Computed values

Fe3CoNi8 (Cmmm) was studied in PET-OMat-S (machine-learned potential), where its shear modulus (Hill average) equals 95.63 GPa, its Young's modulus (Hill average) equals 241.7 GPa, its Poisson's ratio (Hill average) equals 0.264, its longitudinal speed of sound in a polycrystal equals 5.833 km/s, its transverse speed of sound in a polycrystal equals 3.305 km/s and its elastic Debye temperature equals 492.0 K.
CdHgZn$_{4}$Se$_{6}$ (P3m1, #156) was studied in Stillinger-Weber (force field), where its shear modulus (Hill average) equals 27.06 GPa, its Young's modulus (Hill average) equals 70.81 GPa, its elastic constant C11 equals 109.1 GPa, its elastic constant C12 equals 46.65 GPa, its elastic constant C13 equals 38.04 GPa and its elastic constant C33 equals 93.85 GPa.
Sr$_{2}$ScAuO$_{6}$ (Fm$\bar{3}$m, #225) was studied in PBEsol, where its shear modulus (Hill average) equals 85.13 GPa, its Young's modulus (Hill average) equals 216.2 GPa, its elastic constant C11 equals 311.4 GPa, its elastic constant C12 equals 78.98 GPa and its elastic constant C44 equals 68.98 GPa.
Within MACE-MPA-0 (machine-learned potential), BaGe2 (P6/mmm) is found to have a shear modulus (Hill average) of 13.57 GPa, a Young's modulus (Hill average) of 36.87 GPa, an elastic constant C11 of 63.31 GPa, an elastic constant C12 of 52.99 GPa, an elastic constant C13 of 23.58 GPa and an elastic constant C33 of 67.09 GPa.
Within PBEsol, Ba$_{2}$Zr$_{2}$O$_{5}$ (P4/mmm, #123) is found to have a shear modulus (Hill average) of 73.63 GPa, a Young's modulus (Hill average) of 182.9 GPa, an elastic constant C11 of 313.2 GPa, an elastic constant C12 of 97.48 GPa, an elastic constant C13 of 56.72 GPa and an elastic constant C33 of 129.5 GPa.
Within PET-MAD-S 1.6 (machine-learned potential), CuIn$_{3}$As$_{2}$S$_{2}$ (P$\bar{4}$m2, #115) is found to have a shear modulus (Hill average) of 26.93 GPa, a Young's modulus (Hill average) of 70.29 GPa, an elastic constant C11 of 106.9 GPa, an elastic constant C12 of 24.24 GPa, an elastic constant C13 of 50.05 GPa and an elastic constant C33 of 78.46 GPa.
Nb2GaAl3 (R-3m) was studied in HSE06, where its shear modulus (Hill average) equals 94.01 GPa, its Young's modulus (Hill average) equals 233.8 GPa, its elastic constant C11 equals 271.8 GPa, its elastic constant C12 equals 90.20 GPa, its elastic constant C13 equals 85.38 GPa and its elastic constant C33 equals 303.4 GPa.
La$_{2}$Sb$_{4}$O$_{8}$BrCl (I4/mmm, #139) was studied in PBEsol, where its shear modulus (Hill average) equals 35.59 GPa, its Young's modulus (Hill average) equals 92.30 GPa, its elastic constant C11 equals 209.7 GPa, its elastic constant C12 equals 43.99 GPa and its elastic constant C13 equals 34.06 GPa.
Within PET-OMat-S (machine-learned potential), Mo5Mn3 (P4/mmm) is found to have a shear modulus (Hill average) of 55.72 GPa, a Young's modulus (Hill average) of 150.1 GPa, an elastic constant C11 of 225.4 GPa, an elastic constant C12 of 124.3 GPa, an elastic constant C13 of 121.4 GPa and an elastic constant C33 of 288.6 GPa.
Nb$_{3}$Ru$_{2}$Mo$_{4}$ (P$\bar{3}$m1, #164) was studied in MACE-MPA-0 (machine-learned potential), where its shear modulus (Hill average) equals 76.49 GPa, its Young's modulus (Hill average) equals 210.0 GPa, its elastic constant C11 equals 375.6 GPa, its elastic constant C12 equals 214.8 GPa, its elastic constant C13 equals 233.9 GPa and its elastic constant C33 equals 354.3 GPa.
Within PET-OMat-S (machine-learned potential), WRu$_{4}$Al$_{3}$ (I4/mmm, #139) is found to have a shear modulus (Hill average) of 117.5 GPa, a Young's modulus (Hill average) of 301.0 GPa, an elastic constant C11 of 387.6 GPa, an elastic constant C12 of 155.0 GPa, an elastic constant C13 of 144.1 GPa and an elastic constant C33 of 391.1 GPa.
Within rev-vdW-DF2, Al$_{3}$Se$_{2}$S (P3m1, #156) is found to have a shear modulus (Hill average) of 19.10 GPa, a Young's modulus (Hill average) of 47.69 GPa, an elastic constant C11 of 97.66 GPa, an elastic constant C12 of 25.91 GPa and an elastic constant C13 of 10.29 GPa.
Within SevenNet-0 (machine-learned potential), Rh5Fe (P4/mmm) is found to have a shear modulus (Hill average) of 60.22 GPa, a Young's modulus (Hill average) of 162.5 GPa, an elastic constant C11 of 262.4 GPa, an elastic constant C12 of 103.6 GPa, an elastic constant C13 of 167.6 GPa and an elastic constant C33 of 219.6 GPa.
Within Stillinger-Weber (force field), Zn$_{3}$HgSe$_{4}$ (Fmm2, #42) (Amm2 order) is found to have a shear modulus (Hill average) of 25.70 GPa, a Young's modulus (Hill average) of 67.95 GPa, a highest zone-centre vibration of the computed cell of 326.1 cm⁻¹, an energy relative to the Pmm2 order of -1.247 meV/atom, a Poisson's ratio (Hill average) of 0.322 and a longitudinal speed of sound in a polycrystal of 3.985 km/s.
Nb$_{5}$MoMn$_{4}$ (P4/mmm, #123) was studied in PET-OMat-S (machine-learned potential), where its shear modulus (Hill average) equals 78.00 GPa, its Young's modulus (Hill average) equals 207.9 GPa, its elastic constant C11 equals 369.0 GPa, its elastic constant C12 equals 125.0 GPa, its elastic constant C13 equals 126.7 GPa and its elastic constant C33 equals 368.9 GPa.
Within HSE06, TaNi$_{7}$ (P$\bar{6}$m2, #187) (remark: doubtful: a missing or small moment may come from starting with too little spin, or none) is found to have a shear modulus (Hill average) of 84.71 GPa, a Young's modulus (Hill average) of 225.6 GPa, an elastic constant C11 of 350.1 GPa, an elastic constant C12 of 173.5 GPa, an elastic constant C13 of 140.4 GPa and an elastic constant C33 of 400.1 GPa.